We ran r2SCAN+U+rVV10 on MnFeBr4 (P21212) and found that its net magnetic moment is 0.00 μB per atom.